Simulation summary

compound, space group, system, method, remark, result
wurtzite GaN with Mg on 25% of the cation sites and Si on 25% of the cation sites, -, "stress-free, one quasi-random Ga24Mg12Si12N48 cell", r2SCAN+rVV10, -, mean Born effective charge of N (perpendicular to c) -2.57 e; mean Born effective charge of N (along c) -2.68 e
dissociation of gaseous Pt(CO)3(NH3) into Pt(CO)2(NH3) and CO, -, -, B2GP-PLYP-D3(BJ)//ωB97X-D3(BJ), not checked against measurements, bond dissociation energy at 0 K 0.76 eV
gaseous PtF, -, -, PBE0-D3(BJ), -, dipole moment 3.56 D; HOMO energy -7.53 eV; theoretical HOMO-LUMO gap 3.17 eV; zero-point energy 3.7 kJ/mol; standard entropy at 298 K 247 J/(mol K); harmonic wavenumber of the strongest infrared band 614 cm-1
"Br loss from SiBr2I* to give SiBrI* and Br* on Si-terminated C49-TiSi2(021) (a axis shortest, b axis longest)", -, -, harmonic transition-state theory on rev-vdW-DF2, "this method missed its lab check on barriers; the surface itself rearranges; the barrier may be far too high, as the path may not begin at the reactant's lowest pose", "log10 of the backward rate constant in s⁻¹ (300 °C, per site at unit coverages) 1.8"
aqueous-phase [Ta(C4H5NO4)(OH)3], -, "distorted octahedral, singlet, ligand bound by 1 amine N and 2 carboxyl O; ligand, in any protonation state: iminodiacetate", ωB97M-V/SMD//B3LYP-D4 with no outer waters, -, intrinsic atomic orbital charge on Ta 1.99 e; intrinsic atomic orbital charge on the iminodiacetate ligand -0.99 e; mean intrinsic atomic orbital charge per hydroxide ligand -0.33 e; intrinsic atomic orbital charge on the most positive H 0.430 e
gas-phase dissociative electron attachment e⁻ + Si(OMe)3(OtBu) → Si(OMe)3⁻ + OtBu, -, -, B2GP-PLYP-D3(BJ)//ωB97X-D3(BJ), not checked against measurements, thermochemical threshold energy at 0 K 4.15 eV
the reaction RhCl(PF3)2* → Rh(PF3)2* + Cl* on Rh(111) precovered with 5.1 H per nm², -, 1.57 nm² cell, harmonic transition-state theory on rev-vdW-DF2, "this method missed its lab check on clean surfaces' barriers; it may split as it lands; may be too fast, as any rise to the separated fragments isn't counted", log10 of the forward rate constant in s⁻¹ (200 °C) 11.8; log10 of the forward rate constant in s⁻¹ (300 °C) 12.0; log10 of the forward rate constant in s⁻¹ (400 °C) 12.2
amorphous Si3N4 with 4.3×10¹⁴ cm⁻² NH2 and 4.3×10¹⁴ cm⁻² NH, -, "dichlorobis(cyclopentadienyl)hafnium adsorbed on a full inhibitor layer of acetylacetone (enol) (bound by Hacac + NH2* → C5H7O2* + NH3; 3.4 per nm²), less one molecule per cell,, slab cell with a surface area of 1.16 nm²", transition-state theory on r2SCAN+rVV10, not checked against measurements; one patch of a glass that a learned potential made; the slab has a lower form; with estimated vibrations, Arrhenius activation energy of molecular desorption (250 °C) 0.85 eV; log10 of the prefactor of molecular desorption in s⁻¹ (250 °C) 17.6; log10 of the rate constant of molecular desorption in s⁻¹ (150 °C) 7.5; log10 of the rate constant of molecular desorption in s⁻¹ (250 °C) 9.5; log10 of the rate constant of molecular desorption in s⁻¹ (350 °C) 10.8
bare copper(111), -, "RuO4 adsorbed on a full inhibitor layer of pyridine (bound by pyridine → C5H4N* + ½ H2; 4.7 per nm²), less one molecule per cell,, cell footprint 1.48 nm², gas pressure set to 10 Pa", transition-state theory on optB88-vdW//r2SCAN+rVV10, not checked against measurements; with estimated vibrations, "log10 of the equilibrium fractional coverage by the intact molecule, ignoring reactions (250 °C) 0.0"
gaseous RuCl3Br, -, name: bromotrichlororuthenium, ωB97X-D3(BJ), a ground state's spin is unsure, Ru-Cl distance (center to ligand) 2.162 Å; Ru-Br distance 2.299 Å; Br-Ru-Cl angle 108 degrees; Cl-Ru-Cl angle 111 degrees
NH* → H* + N* on Hf/N-terminated HfN(100), -, -, harmonic transition-state theory on rev-vdW-DF2, this method missed its lab check on barriers; the program warned about an electronic state, "log10 of the forward rate constant in s⁻¹ (200 °C) -8.2; log10 of the forward rate constant in s⁻¹ (300 °C) -4.6; log10 of the forward rate constant in s⁻¹ (400 °C) -2.1; log10 of the backward rate constant in s⁻¹ (300 °C, per site at unit coverages) 3.5"
nickel monosilicide (1 1 1), #62, "outer planes as cut: Si/Si/Ni/Si at depths of 0.0/0.1/0.2/0.4 Å, axes: 5.2 × 3.4 × 5.6 Å", optB88-vdW//rev-vdW-DF2, not checked against measurements, surface energy (at mid-range chemical potentials) 1.96 J/m²
"polar orthorhombic (Pca21) HfO2 with Sc on 6.25% of the cation sites, compensating vacancies on 1.56% of the O sites and uncompensated vacancies on 1.56% of the O sites", -, "stress-free, one quasi-random Hf30Sc2O62 cell, uniform polarization reversal with the polar and spacer layers swapping roles", r2SCAN+rVV10, another path to the same state is lower, volume per cation site (at the transition state) 34.97 Å³; theoretical band gap (at the transition state) 1.64 eV
O3 on Si-CH3-terminated α-cristobalite SiO2(101) (4.9 Si-CH3 per nm²), -, "coverage 0.61 per nm², reacted: CH3O3 (with CH3 from the surface, on Si)", r2SCAN+rVV10, not checked against measurements; other products may be lower, reactive adsorption energy from the gas (negative if exothermic) -2.92 eV
Ga-Zn-O in the amorphous phase (Ga:Zn at. ratio 1:1), -, "O atom (bonded to 2 Ga and 1 Zn; 1.76 Å from the defect) at interstitial H (charge -1; as a hydroxyl; nearest metals Ga at 2.4 Å, Ga at 2.5 Å, Zn at 2.5 Å, Ga at 2.7 Å and Ga at 2.9 Å)", HSE06 on r2SCAN geometries, "such values missed their lab check; a learned potential made the glass; metals trap two of the electrons, and in HSE06 such forms are almost never as stable as charge +1; includes a lasting rearrangement of the glass", quadrupole coupling C_Q of ¹⁷O -3.82 MHz
beta-Ga2O3, C2/m, "As on O's site, on the O site with 4 Ga neighbours at a mean 2.01 Å, net spin 0 μB at charge +5 and 1 μB at charge +4", HSE06, "it has rearranged away from the named sites; the same atoms are lower as another defect; one charge is never the lowest (negative U); an unsure charge correction; the carrier changes its orbital on the way; the host also self-traps holes; from an extrapolated curve; such barriers missed their lab check, and real ones can be far lower", Marcus capture barrier (hole capture at charge +4) 0.05 eV
vacuum-separated HfO2 (100) slab containing 6 cation planes and constructed from the non-centrosymmetric orthorhombic structure (space group Pca2_1), -, "polar axis along c, 2 H2O adsorbed on each surface per 25 Å² cell", r2SCAN+rVV10, not checked against measurements; sensitive to the arrangement of H; the k-mesh can miss a band edge, ionisation energy (mean of both faces) 6.33 eV; electron affinity (mean of both faces) 1.25 eV; theoretical band gap (counting any surface states) 5.09 eV
BaTiO3 in its perovskite form, -, "(111) film at +2% biaxial strain, space group Cm, pseudocubic axes a ≤ b ≤ c, single domain at 0 K and fixed strain", LDA, "the same calculation in r2SCAN+rVV10 missed its lab check; the cell is polar, so this may be a frozen ferroelectric's response; r2SCAN+rVV10 missed a lab check of how strain shifts anatase's soft mode", "polarization induced by 1 MV/cm (normal to the film, in the softer sense) 4.20 μC/cm²; energy density stored at 1 MV/cm (normal to the film, in the softer sense) 2.12 J/cm³"
zinc-blende carborundum, -, "magnesium-for-silicon substitution (Mg(Si)), N_defect = 1e20 cm^-3, charge state -2, free-carrier scattering omitted", PBEsol (partly with r2SCAN force constants) + T-matrix and Boltzmann transport, the same calculation in r2SCAN missed its lab check on dopants that give free carriers; the defect's scattering is probably a little low; may not be converged in the phonon mesh, lattice thermal conductivity at 200 K 527 W/(m K); lattice thermal conductivity at 400 K 230 W/(m K); lattice thermal conductivity at 600 K 151 W/(m K)
wurtzite-structure Al0.75Sc0.25N with 16.7% of its cation sites occupied by La, -, "uniform switching path through layered-hexagonal, (0001) film, ε_biax = +1%, one quasirandom Al28Sc12La8N48 cell", r2SCAN+rVV10, not checked against measurements, "switching barrier 263.5 meV per formula unit; energy of the reversed state relative to the start, with the dopants left in place -6.6 meV per formula unit; spontaneous polarization (half the charge switched along c) 98.7 μC/cm²"
a-InGaZnO (In:Ga:Zn = 1:3:6), -, "O atom (bonded to 2 Ga and 1 Zn; 3.41 Å from the defect) at an O vacancy holding one H (charge -1; as H on metal; the missing O was bonded to 1 In, 1 Ga and 1 Zn; nearest metals Ga at 2.1 Å, Zn at 2.3 Å, Zn at 3.1 Å, In at 3.4 Å and Zn at 3.5 Å)", r2SCAN, "not checked against measurements; a learned potential made the glass; it may ionize in a larger cell; metals trap two of the electrons, and in HSE06 such forms are almost never as stable as charge +1; without the cell's charged background, about 0.2 eV higher per unit of positive charge; with the core hole its sign may differ", initial-state O 1s binding-energy shift (relative to its element's mean in the defect-free film) -0.23 eV; initial-state O 1s binding-energy shift (relative to the same atom without the defect) 0.00 eV
H-terminated Si(111) with one H per top-layer Si atom, -, "etch step (*Si)Si(OH)3 + OH(g) → *Si• + Si(OH)4(g) (OH• breaking the last Si-Si back bond; once the site has reacted with 2 H2O), A = 1.15 nm² per surface cell", RPBE//r2SCAN+rVV10, not checked against measurements, reaction energy (from the separated reactants to the separated products) -4.10 eV
Ir2BaSi2, #14, "crystal structure from r²SCAN, cell edges b, c, a in order of increasing length", r2SCAN + spin-orbit coupling, -, mean Fermi velocity 3.59 ×10⁵ m/s
amorphous In-Ga-Zn oxide (In:Ga:Zn = 2:1:1), -, "O atom (bonded to 3 In and 1 Zn; 2.79 Å from the defect) at interstitial H (charge +1; as a hydroxyl; nearest metals Zn at 2.4 Å, In at 2.6 Å, Zn at 2.6 Å, Ga at 2.7 Å and In at 2.8 Å)", LAK on r2SCAN geometries, such values missed their lab check; a learned potential made the glass; includes a lasting rearrangement of the glass, quadrupole coupling C_Q of ¹⁷O 1.52 MHz
H_i in amorphous InGaZnO4 with a low mass density of 4.75 g/cm³, -, "simulation cell of 168 atoms, sample ID 7, Fermi level at the conduction band bottom, energies vs. ½H2", HSE06, a learned potential made the glass; not checked against measurements; includes a lasting rearrangement of the glass, "formation energy at the most stable site (charge -1, as a hydroxyl beside two trapped electrons) -0.84 eV"
gas-phase reaction e + SiH3(CF3) → SiH2(CF3)⁺ + H + 2e with rearrangement of the fragment ion, -, -, r2SCAN-D4//ωB97X-D3(BJ), not checked against measurements, thermochemical threshold energy at 0 K 10.60 eV
MoP, P-6m2, "free-standing 0.96 nm diameter [0001] nanowire, 16 atoms per repeat, as Mo8P8", r2SCAN, "not checked against measurements; magnetic here, unlike the bulk, perhaps spuriously", excess energy over the bulk crystal (0 K) 0.862 eV/atom; excess energy per nominal surface area (0 K) 2.30 J/m²
clean (0001) surface of ruthenium, -, "C atom (in C4CrO4; bonded to O and Cr, and to 2 Ru of the surface) of reacted Cr(CO)6 (split into C4CrO4 (on Ru) and 2 × CO (on Ru)), adsorbed at an areal density of 0.99/nm²", r2SCAN ΔSCF on r2SCAN+rVV10 geometries, not checked against measurements; other products may be lower, "core-level C 1s binding-energy shift (relative to C bonded to O and Cr in gaseous Cr(CO)6, after adding the adsorbate-free surface's work function) -3.69 eV; initial-state part of the C 1s shift (relative to C bonded to O and Cr in gaseous Cr(CO)6, after adding the adsorbate-free surface's work function) -0.46 eV; final-state (screening) part of the C 1s shift (relative to C bonded to O and Cr in gaseous Cr(CO)6, after adding the adsorbate-free surface's work function) -3.23 eV"
B2H6 on the clean bixbyite In2O3(111) surface, -, "coverage 0.56 per nm², reacted: split into 2 × BH2 (on O) and H2 (unbound), 4 B-H bonds opened and 1 H-H bond formed", rev-vdW-DF2//r2SCAN+rVV10, "not checked against measurements; electrons probably enter the slab's conduction band, so it's sensitive to the cell and method; other products may be lower", reactive adsorption energy from the gas (negative if exothermic) -2.47 eV
the aqueous equilibrium [TiO(H2O)5]²⁺ + H3PO4 ⇌ [TiO(H3PO4)(H2O)4]²⁺ + H2O, -, "ligand, in any protonation state: phosphate", DLPNO-CCSD(T)/CBS//B3LYP-D4 plus ωB97M-V/SMD solvation with no outer waters, "not checked against measurements, and ωB97M-V/SMD's mean absolute error on binding constants is 8.1 log units", log10 of the equilibrium constant at 25 °C -0.7
"substrate-free Hf0.5Zr0.5O2 film 2 cation layers thick, cut parallel to the (001) plane of the monoclinic P21/c crystal", -, "layered order with Hf and Zr each on every other plane, no surface passivation", HSE06 on r2SCAN+rVV10 geometries, not checked against measurements, energy of the crystal that it was cut from relative to the bulk monoclinic (P21/c) phase 0.1 meV per cation
a-InGaZnO (In:Ga:Zn = 10:1:1), -, "In atom (neighbours O at 2.08, 2.11, 2.14, 2.14 and 2.20 Å; nearest metal In at 3.15 Å; 2.43 Å from the defect) at an O vacancy (charge +2; the missing O was bonded to 4 In; nearest metals In at 2.3 Å, In at 2.4 Å, In at 2.4 Å, In at 2.8 Å and In at 3.4 Å)", HSE06 on r2SCAN geometries, "such values missed their lab check, which had only other elements; a learned potential made the glass", quadrupole coupling C_Q of ¹¹⁵In 158 MHz; field-gradient asymmetry η 0.32